In experiments on TlI (Cmcm), the band gap is 2.8 eV. Within DFT-HSE06, NaCl-type thallous iodide is found to have a computed electronic band gap of 2.59 eV. KMn3AsTe2 [Immm] was studied in DFT-r2SCAN, where its cell volume per atom equals 29.2 Å³/atom. Fe3Zn [Pm-3m] was studied in DFT-PBE, where its magnetic moment per atom equals 1.84 Bohr magnetons per atom. FeCrBr4 [P21212] was studied in r2SCAN+U+rVV10, where its magnetic moment per atom equals 0.00 Bohr magnetons per atom. Within DFT-r2SCAN, KCo2Sn2 [I4/mmm] is found to have an E_form of 0.06 eV/atom. RbBa2Nb3O10 [Amm2] was studied in GLLB-SC, where its computed ΔEg (smallest vertical gap minus band gap, GLLB-SC) equals 0.80 eV. Within HSEsol, TlCuZrTe3 [Cmcm] is found to have a computed electronic band gap of 0.28 eV. Within DFT-r2SCAN, LaFeRuSi2 [I-4m2] is found to have an incompressibility of 114 GPa. Within DFT-r2SCAN, K2HgS2 [I4/mmm] is found to have a cell volume per atom of 33.9 Å³/atom. Hf2TcIr [Fm-3m] was studied in DFT-r2SCAN, where its cell volume per atom equals 17.1 Å³/atom. Within DFT-PBE, LaRhB [P63/mmc] is found to have a magnetic moment per atom of 0.00 Bohr magnetons per atom. Within HSE06+D3, diarsenic trioxide [P321] is found to have a magnetic moment per atom of 0.00 Bohr magnetons per atom.